DFT results

formula	system	method	remark	ΔE_ads, reactive, from the gas phase (exothermic < 0) [eV]
H2O adsorbed on a bare GaN(10-10) slab	coverage 1.01 per nm², reacted: split into OH (on Ga) and H (on N), 1 O-H bond opened	r2SCAN+rVV10	not checked against measurements	-2.49
Si2Cl6 adsorbed on hydroxylated m-HfO2(-111), 2.3 terminal + 2.3 bridging OH nm⁻²	coverage 0.76 per nm², reacted: split into Si2Cl5 (on Hf and O) and Cl (on Hf), 1 Si-Cl bond opened	ωB97M-V//r2SCAN+rVV10	not checked against measurements; other products may be lower	-3.04